Computed values

We ran LDA on rhombohedral Ba3O9W2 (#167) (shear strain of +0.75% between the [1-100] and [0001] directions) (remark: doubtful) and found that its electron effective mass is 2.52 m₀.
We ran r²SCAN on KBaF3 (Pm-3m) and found that its electron effective mass is 0.65 m₀.
We ran PBEsol on rhombohedral Br3Li2 (#167) (at 2 GPa) and found that its electronic DOS in a window of about ±0.2 eV centered on the Fermi energy is 0.965 states/eV per atom.
When CoCu3 (Cmmm) is calculated with PBEsol, the cell length a is 2.646 Å, the lattice parameter b is 4.071 Å, the lattice parameter c is 8.283 Å, the ρ is 9.290 g/cm3 and the mean distance to the closest neighbouring atom is 2.428 Å.
When hexagonal C2InNb (#186) is calculated with HSE06, the computed bandgap is 1.03 eV.
When tetragonal CePt2Si2 (#129) is calculated with SCAN (remark: doubtful: it includes the strain energy of another functional's geometry), the formation enthalpy is -1.31 eV/atom.
We ran PBE+D3(BJ) on In3GaSe4 (Cm) and found that its formation enthalpy is -0.48 eV/atom.
We ran PW91 on monoclinic Ge2O6Sn (#5) (+2.4% isotropic strain within the (001) plane) and found that its computed bandgap is 2.72 eV.
We ran PBE on orthorhombic Al3Mg (#65) and found that its electronic DOS in a window of about ±0.2 eV centered on the Fermi energy is 0.393 states/eV per atom.
We ran HSE06@PBE on an isolated sheet of MoSSe (in-plane ε_xx = ε_yy = +1%) and found that its computed bandgap is 2.17 eV.
When orthorhombic ReSe8TaW2 (#25) ([001] axis strained uniaxially by -0.8%) is calculated with PBE, the electronic DOS in a window of about ±0.4 eV centered on the Fermi energy is 0.367 states/eV per atom.
When GdLaSi4 (I-4m2) is calculated with PBEsol, the formation enthalpy is -0.69 eV/atom.